Calculated properties

At the HSE level, LaZnAl (Ima2, orthorhombic) shows an average DOS within approximately ±0.2 eV of the Fermi level of 0.337 states/eV per atom.
According to SevenNet-l3i5 (machine-learned potential), CsNaCd2Sb2 (P-3m1) has a G$_{VRH}$ of 9.26 GPa, a Young's modulus (Voigt–Reuss–Hill average) of 23.73 GPa, an elastic modulus C$_{11}$ of 41.89 GPa, an elastic modulus C$_{12}$ of 19.08 GPa, an elastic modulus C$_{13}$ of 9.55 GPa and an elastic modulus C$_{33}$ of 19.13 GPa.
According to GGA-PBEsol, KLuSe$_{2}$ (P$\bar{3}$m1, trigonal) (+2% equibiaxial strain in (10$\bar{1}$0)) has a mean atomic volume of 28.2 Å³/atom.
According to r²SCAN, Rb$_{2}$KTlBr$_{4}$ (P2/m, monoclinic) has a mean atomic volume of 39.1 Å³/atom.
According to HSE, BaPtZn$_{2}$Si (I4mm, tetragonal) has a softest optical mode frequency at q = 0 (negative if unstable) of 84.23 1/cm.
According to MACE-MPA-0 (machine-learned potential), W$_{2}$Cr$_{3}$Mo (Amm2, orthorhombic) has a ΔE$_{f}$ of 0.09 eV atom⁻¹.
At the LAK level, TiTa2Mo6 (P-31m) shows a mean atomic volume of 16.9 Å³/atom.
At the GGA-PBEsol level, CuYGe (P6$_{3}$mc, hexagonal) (with the lattice vectors of CuYSn) (remark: without LO-TO splitting) shows a maximum zone-center phonon frequency (no LO-TO splitting) of 187 1/cm.
At the rev-vdW-DF2 level, LaGeS (P4/nmm, tetragonal) shows a ΔE$_{f}$ of -1.51 eV atom⁻¹.
According to GFN1-xTB (tight binding), Ag7Al (Fm-3m) (remark: without LO-TO splitting) has a maximum zone-center phonon frequency (no LO-TO splitting) of 177 1/cm.
According to r²SCAN, NbRu3B (Pm-3m) has a softest optical mode frequency at q = 0 (negative if unstable) of 80.29 1/cm.
According to HSE, BaAl$_{2}$Po$_{4}$ (I422, tetragonal) has a ΔE$_{f}$ of -0.83 eV atom⁻¹.
In experiments on unstrained PbO (tetragonal, P4/nmm), the band gap is 1.9 eV (indirect). At the HSE level, α-PbO (uniaxial [001] strain of -1.5%) shows a calculated electronic band gap of 1.87 eV.
According to GGA-PBEsol, InAl$_{2}$N$_{3}$ (P$\bar{3}$m1, trigonal) (under an applied pressure of 1.5 GPa) (remark: without LO-TO splitting) has a maximum zone-center phonon frequency (no LO-TO splitting) of 706 1/cm.
In experiments on ZnTiO3 (ilmenite, R-3), the static permittivity is 19 (ceramic, microwave, 10 GHz). At the GGA-PBEsol level, LiNbO3-type ZnTiO$_{3}$ shows a static ε$_{r}$ of 37.3.
At the HSE level, GaAl$_{2}$BSb$_{4}$ (P3m1, trigonal) shows a calculated electronic band gap of 0.00 eV.